Calculated properties

## mercury zinc telluride (Hg2ZnTe3) (I-4m2), gap: own, wavelength: 248, period: 100, width: 30, height: 150
r²SCAN with the gap of VASP's r²SCAN, with independent particles results
n_film(248 nm): 2.18
extinction coefficient k of the film at 248 nm: 2.03

## Hf3Zr4GeO16 (P-4)
HSE06 hybrid DFT results
calculated VBM–CBM gap: 5.99 eV

## strontium calcium aluminum germanide (SrCa2Al2Ge2) (Immm)
r2SCAN meta-GGA results
bulk modulus B: 49 GPa

## Cu2MgO3 (Pmmn)
r²SCAN+U+rVV10 results
shear modulus: 73 GPa
E-modulus: 182 GPa

## In2Sb4Te (R-3m)
r²SCAN, for the best-conducting or the mean polarisation results
remark: above a zero of ε1 at 0.24 eV that is too damped to count
energy of the lowest-lying plasmon mode for the most conducting or the mean polarization: 14.26 eV

## Hf-Nb-Tc compound Hf2Nb9Tc (Pmma)
r2SCAN meta-GGA results
magnetic moment: 0.00 μ_B/atom

## (201)-oriented Li3LaTi2Nb2O12 surface (Pn-3)
r2SCAN meta-GGA results
remark: perhaps lowered by a distortion
surface energy per unit area: 1.31 J m-2

## rubidium zirconium arsenide (Rb2ZrAs2) (Ibam)
r²SCAN+rVV10 results
remark: without LO-TO splitting
highest phonon wavenumber at q = 0 (without LO–TO splitting): 295 cm^-1

## Li-Ti-Pt-Ga compound LiTiPtGa (F-43m)
HSE06 with spin-orbit coupling results
HSE06+SOC band gap indirectness (E_dir − Eg): 0.39 eV

## (11-21)-oriented GaAlSi2As2 surface (P3m1)
r²SCAN+rVV10 results
remark: may be polar
surface energy per unit area: 1.17 J m-2

## magnesium cadmium sulfide (Mg4CdS5) (R-3m)
r2SCAN meta-GGA results
bulk modulus B: 80 GPa

## Ti-Cu compound Ti3Cu (Pm-3n), (211) slab
DFT (PBEsol) results
surface energy per unit area: 2.21 J m-2

## Ag2ZnGeTe4 (Pc)
HSE06 hybrid DFT results
calculated min. direct gap: 0.96 eV

## ytterbium osmium platinum antimonide (YbOs3PtSb12) (R-3), (01-12) slab
r2SCAN meta-GGA results
surface energy per unit area: 1.13 J m-2

## Ca-Pt-Sn compound CaPt4Sn12 (Im-3)
r2SCAN meta-GGA results
density ρ: 8.78 g/cm³
formation energy with respect to competing phases: 34 meV atom⁻¹
E_coh: 4.11 eV atom⁻¹
N(EF): 0.46 per eV per atom

## calcium magnesium bismuth phosphide (CaMg2BiP) (P3m1), temperature: 300, grain: 50
Boltzmann equation in PET-MAD, on a structure that the potential relaxed and DFT didn't results
coherence fraction κC/κL at room temperature (MLIP, BTE): 2.73 %
τ_4ph⁻¹/τ_tot⁻¹ for heat-carrying phonons at room temperature (machine-learned potential, Boltzmann equation): 8.3 %
κ-weighted median phonon MFP (MLIP, BTE, 300 K): 42.2 nm
lattice thermal conductivity κa at room temperature (Boltzmann transport, ML potential): 2.85 W/(m K)
MLIP-based phonon thermal conductivity in the b direction at room temperature from Boltzmann transport theory: 2.85 W/(m K)
lattice thermal conductivity κL in the c direction at room temperature from the phonon BTE with a machine learning interatomic potential: 2.52 W/(m K)

## hafnium zirconium oxide (HfZr2O3) (P-62m)
r2SCAN meta-GGA results
shear modulus: 131 GPa
E-modulus: 327 GPa

## PtBe4Al (R-3m)
r2SCAN meta-GGA results
average volume per atom: 9.9 Å^3/atom

## (010)-oriented Ca3Sc2Ta2Mo3O20 surface (C2/c)
r2SCAN meta-GGA results
surface energy per unit area: 0.52 J m-2

## (100)-oriented MgHfSb2O8 surface (Immm)
r2SCAN meta-GGA results
surface energy per unit area: 0.83 J m-2

## Hf6C3N4 (R3), (3-2-12) surface
r2SCAN meta-GGA results
surface energy per unit area: 1.56 J m-2

## InGeTe2 (R-3m)
DFT-LDA results
calculated VBM–CBM gap: 0.00 eV

## strontium magnesium zinc nitride (Sr3Mg4Zn2N6) (C2/m)
r2SCAN meta-GGA results
average volume per atom: 14.0 Å^3/atom

## Zn2SiS4 (I-4)
r²SCAN+rVV10 results
density ρ: 3.46 g/cm³
formation energy with respect to competing phases: 15 meV atom⁻¹
E_coh: 3.79 eV atom⁻¹